K₂Hg₂MnS₄ (#15) by DFT (r2SCAN) => energy of formation -0.88 eV per atom